{"compound": "LaRhPd2Ga4", "space_group": "No. 166", "method": "r2SCAN", "distance between the nearest palladium and gallium atoms [Å]": 2.60, "distance between the nearest rhodium and gallium atoms [Å]": 2.61, "distance between the nearest lanthanum and gallium atoms [Å]": 3.13}
{"compound": "SrAu2Al2", "space_group": "P4/nmm", "method": "r2SCAN", "distance between the nearest gold and aluminum atoms [Å]": 2.59, "distance between the nearest strontium and gold atoms [Å]": 3.43}
{"compound": "Zr5Sn3Sb", "space_group": "No. 193", "method": "r2SCAN", "distance between the nearest zirconium and antimony atoms [Å]": 2.88, "distance between the nearest zirconium and tin atoms [Å]": 2.92, "Zr–Zr nearest-neighbor distance [Å]": 3.00}
{"compound": "Ni5In3Ge2", "space_group": "No. 63", "method": "r2SCAN", "distance between the nearest nickel and germanium atoms [Å]": 2.43, "distance between the nearest nickel and indium atoms [Å]": 2.60}
{"compound": "Y3Ni2Al9", "space_group": "No. 71", "method": "r2SCAN", "distance between the nearest nickel and aluminum atoms [Å]": 2.44, "Al–Al nearest-neighbor distance [Å]": 2.59, "distance between the nearest yttrium and aluminum atoms [Å]": 3.09, "distance between the nearest yttrium and nickel atoms [Å]": 3.09}
{"compound": "YSnS", "space_group": "P4/nmm", "method": "r2SCAN", "distance between the nearest yttrium and sulfur atoms [Å]": 2.77, "Sn–Sn nearest-neighbor distance [Å]": 2.82}
{"compound": "Lu3Au3Sb4", "space_group": "No. 220", "method": "r2SCAN", "distance between the nearest gold and antimony atoms [Å]": 2.76, "distance between the nearest lutetium and gold atoms [Å]": 3.00}
{"compound": "V2RuRh3", "space_group": "No. 10", "method": "r2SCAN", "distance between the nearest vanadium and rhodium atoms [Å]": 2.61, "distance between the nearest vanadium and ruthenium atoms [Å]": 2.62}
{"compound": "Mg3Cu2Zn9", "space_group": "Immm", "method": "r2SCAN", "distance between the nearest copper and zinc atoms [Å]": 2.51, "Zn–Zn nearest-neighbor distance [Å]": 2.52, "distance between the nearest magnesium and copper atoms [Å]": 2.69, "distance between the nearest magnesium and zinc atoms [Å]": 2.81}
{"compound": "Pt5Cu3", "space_group": "No. 65", "method": "r2SCAN", "distance between the nearest platinum and copper atoms [Å]": 2.63, "Pt–Pt nearest-neighbor distance [Å]": 2.70}
{"compound": "NaMgCuH4", "space_group": "No. 11", "method": "r2SCAN", "distance between the nearest copper and hydrogen atoms [Å]": 1.59, "distance between the nearest magnesium and hydrogen atoms [Å]": 2.06, "distance between the nearest sodium and hydrogen atoms [Å]": 2.39}
{"compound": "Rb2Cd2Si2O7", "space_group": "No. 162", "method": "r2SCAN", "distance between the nearest silicon and oxygen atoms [Å]": 1.63, "distance between the nearest cadmium and oxygen atoms [Å]": 2.35, "distance between the nearest rubidium and oxygen atoms [Å]": 2.87}
{"compound": "RbAgNiCl6", "space_group": "No. 149", "method": "r²SCAN+U+rVV10", "distance between the nearest nickel and chlorine atoms [Å]": 2.40, "distance between the nearest silver and chlorine atoms [Å]": 2.50, "distance between the nearest rubidium and chlorine atoms [Å]": 3.23}
{"compound": "Cu2NpCl6", "space_group": "No. 14", "method": "r²SCAN+rVV10", "distance between the nearest copper and chlorine atoms [Å]": 2.24, "distance between the nearest neptunium and chlorine atoms [Å]": 2.61}
{"compound": "C18H16FNO2", "space_group": "No. 4", "method": "r²SCAN+rVV10", "distance between the nearest hydrogen and nitrogen atoms [Å]": 1.04, "distance between the nearest carbon and hydrogen atoms [Å]": 1.08, "distance between the nearest carbon and oxygen atoms [Å]": 1.25, "distance between the nearest carbon and fluorine atoms [Å]": 1.35, "C–C nearest-neighbor distance [Å]": 1.37}
{"compound": "C17H14O5S", "space_group": "No. 2", "method": "r²SCAN+rVV10", "distance between the nearest carbon and hydrogen atoms [Å]": 1.08, "distance between the nearest carbon and oxygen atoms [Å]": 1.21, "C–C nearest-neighbor distance [Å]": 1.36, "distance between the nearest oxygen and sulfur atoms [Å]": 1.43}